Calculated properties

r2SCAN+rVV10 predicts that the band of the bend of OH bonded to Si (the highest in wavenumber of 3 such; one mode per cell) at the reacting site before the step O-H* + (O)2Hf(NEtMe)2* → (O)3Hf(NEtMe)* + HNEtMe (earlier: Hf(NEtMe)4 binds at O-H and loses NEtMe as HNEtMe, then the grafted group loses NEtMe as HNEtMe to another O-H) on a-SiO₂ (4.1 OH/nm²) (slab model with a cell area of 1.5 nm²) (remark: one small patch, and a learned potential made the glass) has a fraction of the band's vibrational character from the assigned motion of 77 %.
r2SCAN+rVV10 predicts that the band of the rock of CH3 bonded to N (mixed with the antisymmetric N-C stretch of CH3 bonded to N; the 4th highest in wavenumber of 4 such; one mode per cell) at the reacting site after the step N-H* + SiMe2(NMe2)2 → N-SiMe2(NMe2)* + HNMe2 on β-Si3N4(0001) with 6.0 NH2 and 6.0 NH per nm² (1.5 nm² cell) (remark: the product may have lower forms) has a fraction of the band's vibrational character from the assigned motion of 78 %.